First-principles data

At the MACE-MPA-0 (machine-learned potential) level, NbTaAl$_{2}$Sr$_{4}$O$_{12}$ [#139] shows a ΔH$_{f}$ of -3.11 eV per atom.
According to DFT (LDA), WS2 [P63/mmc] (+2.4% biaxial strain in the (0001) plane, other dimensions held) has a theoretical energy gap of 0.75 eV. Experiment gives unstrained WS2 (P63/mmc) a band gap of 1.35 eV (indirect, bulk).